First-principles data

Q: What does r2SCAN meta-GGA give for L11 PdAg (space group R-3m)?
A: The heat of formation is -0.1 eV atom⁻¹.

Q: What does r2SCAN+U give for Co36O37 (space group P3m1)?
A: The magnetization M is 1.5 μB/atom.

Task: estimate the HSE06 hybrid DFT result for MgZn2Te2S (space group Imm2).
Answer: calculated bandgap 2.6 eV

Task: estimate the r2SCAN meta-GGA result for an interstitial fluorine atom (F(i)) in Sc4In2O9 (space group P-3c1).
Answer: volume occupied by a single inserted F atom 3.1 Å3 and change in total magnetic moment of the cell on adding one F atom 1 Bohr magnetons